Computed values

## In2GaAlSe6 (P-6m2)
revPBE+D3(BJ) results
lowest zone-centre optic mode frequency (negative when imaginary): -112.1 1/cm

## RuPd2NiSi4 (Pm)
PET-OMat-S (machine-learned potential) results
lowest zone-centre optic mode frequency (negative when imaginary): 112.3 1/cm

## In3PAs2 (Pmm2), -1% (001) biaxial strain
PBEsol results
lowest zone-centre optic mode frequency (negative when imaginary): 38.72 1/cm

## TeMoO6 (P4/mbm)
SevenNet-0 (machine-learned potential) results
lowest zone-centre optic mode frequency (negative when imaginary): -238.7 1/cm

## Ge2SSe3 (C2), uniaxially strained by +0.8% along [001]
PET-MAD-S 1.6 (machine-learned potential) results
lowest zone-centre optic mode frequency (negative when imaginary): 60.80 1/cm

## CoNiGeSi (P4mm)
PBEsol results
lowest zone-centre optic mode frequency (negative when imaginary): 160.2 1/cm

## GeSi7 (Pmm2), shear strain of +3% between the [100] and [010] directions
r2SCAN results
lowest zone-centre optic mode frequency (negative when imaginary): 116.1 1/cm

## MgCdTe2 (P-4m2), uniaxial strain ∥ [001]: +2.4%, transverse dimensions constant
PBEsol results
lowest zone-centre optic mode frequency (negative when imaginary): 45.54 1/cm

## GaAlNP (P3m1)
PBEsol results
lowest zone-centre optic mode frequency (negative when imaginary): 108.5 1/cm

## YSc2GaN4 (I4/mmm)
PBE results
lowest zone-centre optic mode frequency (negative when imaginary): -197.6 1/cm

## 2H-InAs, shear strain of +1.5% between the [1-100] and [11-20] directions
PET-MAD-S 1.6 (machine-learned potential) results
lowest zone-centre optic mode frequency (negative when imaginary): 48.22 1/cm

## Cs2Zn3N2Se (P6/mmm)
MACE-MPA-0 (machine-learned potential) results
lowest zone-centre optic mode frequency (negative when imaginary): -129.3 1/cm

## MgCdSTe (P3m1), +1% (0001) biaxial strain
PBE+D3(BJ) results
lowest zone-centre optic mode frequency (negative when imaginary): 39.08 1/cm

## zinc blende InP (F-43m), +1% (001) biaxial strain
PBE results
lowest zone-centre optic mode frequency (negative when imaginary): 278.4 1/cm

## Cd3Ga2SnO8 (Cm)
MACE-MPA-0 (machine-learned potential) results
lowest zone-centre optic mode frequency (negative when imaginary): 58.63 1/cm

## ZnSiN2 (R3m), -1.2% (0001) biaxial strain
LDA results
lowest zone-centre optic mode frequency (negative when imaginary): 160.7 1/cm